Simulation summary

## YPt3B2 in P6/mmm
HSE06 results
ΔE_f: -0.69 eV atom⁻¹